| compound | symmetry | system | measured | functional | remark | static dielectric constant |
|---|---|---|---|---|---|---|
| CsRbBr2 | P-6m2 | - | - | DFT-PBEsol | - | 5 |
| NaCuSe | Cmcm, #63 | at 8 GPa | - | DFT-r2SCAN | - | 10 |
| Rb₂Cd₂F₄BrCl | I4mm, #107 | at 0.5 GPa | - | DFT-r2SCAN | - | 5 |
| In₃AsO₄ | P6₃, #173 | - | - | DFT-r2SCAN | - | 16 |
| TiSiC₂ | R3m, #160 | +1% biaxial strain in the (0001) plane | - | DFT-PBEsol | doubtful | 21 |
| strontium tin oxide | Imma, #74 | +0.75% shear strain between [010] and [100] | unstrained SrSnO3 (perovskite, Pnma): static permittivity = 18 (ceramic, 293 K, at 1 MHz) | DFT-r2SCAN | - | 17 |
| 8H-SiC | P63mc | +3% uniaxial strain along [1-100], other dimensions held | unstrained SiC (phase not stated): static permittivity = 10.03 | r2SCAN+D3(BJ)-ATM | - | 10 |
| Sr₂AlVO₆ | Fm-3m, #225 | - | - | DFT-PBEsol | - | 41 |
| MgCdZn2Te4 | I-42m | - | - | DFT-r2SCAN | - | 10 |
| BaZnBO₃F | P-6, #174 | - | - | DFT-PBEsol | - | 11 |
| barium zinc oxide | Cmcm, #63 | +2% biaxial strain in the (010) plane, other dimensions held | - | DFT-PBEsol | - | 23 |
| Cd₂Zn₂S₃Se | R3m, #160 | - | - | DFT-r2SCAN | - | 9 |
| KInCl3 | R3 | +0.5% biaxial strain in the (0001) plane | - | DFT-r2SCAN | - | 10 |
| Rb₂Mg₃GeP₄ | C222, #21 | - | - | DFT-PBEsol | doubtful | 14 |
| Be₂ZnCdSe₄ | Pm, #6 | - | - | DFT-PBEsol | - | 10 |
| AgCd2AlS4 | I-42m | - | - | DFT-r2SCAN | - | 9 |